formula, case, functional, remark, transition-state energy relative to the gas-phase reactant [eV]
reaction HI* → H* + I* on Ru(0001) precovered with 1.3 dmbd per nm², "1.59 nm² cell, dmbd: 2,3-dimethylbutadiene", optB88-vdW//rev-vdW-DF2, the same calculation in rev-vdW-DF2 missed its lab check on clean surfaces' barriers; any barrier to entering the layer is left out, -0.51